## 3C-SiC (F-43m), Ti on C's site, charge +1, 1 unpaired electron, Ti relaxed off the site, like an interstitial beside a vacancy
HSE06 hybrid DFT results
remark: from a small supercell, whose images affect the defect strongly
minimum principal value of the onsite force-constant tensor Φii of the titanium atom: 12.2 eV/Å²
intermediate principal on-site spring constant k_mid of titanium: 32.4 eV/Å²
on-site force constant of Ti along the stiffest direction: 32.4 eV/Å²